First-principles data

DFT (r2SCAN) gives tetragonal Mn₈Rh (211) (space group I4/mmm) a specific surface energy of 1.76 J m-2.
Boltzmann equation in PBEsol predicts that cubic ZrPtSn (space group F-43m) (temperature: 300) has an average lattice thermal conductivity at 300 K from the Boltzmann transport equation (PBEsol) of 16.88 W/mK, a PBEsol Boltzmann-transport lattice thermal conductivity κ_l along the lowest-κ direction at 300 K of 16.88 W/mK, a lattice thermal conductivity anisotropy κ_max/κ_min at 300 K (PBEsol, BTE) of 1.00, a phonon ⟨Γ/ω⟩ at 300 K (PBEsol, BTE) of 0.36 % and a relative contribution of phonon coherences to the lattice thermal conductivity at 300 K (BTE, PBEsol) of 0.38 %.
r2SCANh gives monoclinic CuBSeS (space group Cc) a net magnetic moment μ of 0.00 μB/atom.
Boltzmann equation in r2SCAN gives tetragonal magnesium orthotitanate (space group P4₁22) a Wigner coherence term as a fraction of the total lattice thermal conductivity at 300 K (r2SCAN, Boltzmann transport) of 6.23 %, a κ_ph anisotropy (most conductive over least conductive direction) at T = 300 K in r2SCAN of 1.01, a minimum over directions of the r2SCAN lattice thermal conductivity (LTC) at 300 K of 12.63 W/mK, a r2SCAN average phonon linewidth-to-frequency ratio at 300 K of 1.7 % and an average lattice thermal conductivity at 300 K from the Boltzmann transport equation with r2SCAN of 12.66 W/mK.
DFT (r2SCAN) gives monoclinic CaPd₄Si₃ (space group P2₁/m) a shear modulus G of 40 GPa and a Young's modulus (Y) of 108 GPa.
DFT (r2SCAN) gives monoclinic Ni₃PtSi₄ (space group P2₁/m) an electron–phonon coupling constant times mean square phonon energy in r2SCAN of 195 meV² and a r2SCAN logarithmically averaged phonon energy ħω_log of 20.3 meV.
r2SCAN+rVV10 gives monoclinic Ge₂AsTe₄ (40-1) (space group C2/m) a specific surface energy of 0.26 J m-2.
Meep, on r2SCAN predicts that orthorhombic Ti₄CN₂ (space group Cmcm) has a contrast for dense lines and spaces on the mask of 95.6 % and a two-pitch best-focus delta of the mask of 5.8 nm.
DFT (r2SCAN) predicts that cubic SrIn₅O₈ (space group F-43m) has a crystal density of 6.37 g/cm³, an E_hull (compound itself excluded from the hull) of 82 meV/atom, a cohesive energy of 4.53 eV per atom and a density of states at the Fermi energy of 0.10 per eV per atom.
time-dependent r2SCAN predicts that B2 GdAl has a position of the main maximum of −Im(1/ε) in TD-DFT of 14.2 eV.
r2SCAN+U gives orthorhombic CdMnSnO₄ (space group Imma) a crystal density of 6.24 g/cm³, an E_hull (compound itself excluded from the hull) of 3 meV/atom and a density of states at the Fermi energy of 0.04 per eV per atom.
DFT (r2SCAN) predicts that hexagonal Y₃PdAl₃Si₂ (21-30) (space group P-62m) has a specific surface energy of 1.31 J m-2.